Calculated properties

compound & case & method & result & lab value \\
\hline
alpha-zirconium & +1% biaxial strain in the (0001) plane & r²SCAN & density of states within about 0.2 eV of the Fermi level 0.834 states/eV per atom; mean Fermi velocity 3.473 10⁵ m/s; Drude plasma energy (mean over directions) 4.069 eV; Drude plasma energy (in the basal plane) 3.988 eV; Drude plasma energy (along c) 4.227 eV; resistivity times mean free path, ρλ (mean over directions) 14.44 10⁻¹⁶ Ω m² & - \\
NaCl-type strontium oxide & +0.5% biaxial strain in the (111) plane & PBEsol+D3(BJ) & calculated smallest direct gap 3.235 eV & unstrained SrO (NaCl structure, Fm-3m): smallest direct gap 5.79 eV (2 K, at X) \\